DFT results

Ba2CaSnSe4 [P2/m] by r2SCAN+rVV10 -> shear modulus of elasticity 25.6 GPa, Young's modulus 64.9 GPa, Poisson coefficient 0.27, D_calc 4.99 g/cm3, bulk modulus of elasticity 46.6 GPa, universal anisotropy index A^U 1.3
Bi2GeO5 [Cmc2_1, No. 36] by r²SCAN -> mean net atomic charge of Bi from Bader analysis 1.99 e, mean net atomic charge of Ge from Bader analysis 2.45 e, mean net atomic charge of O from Bader analysis -1.29 e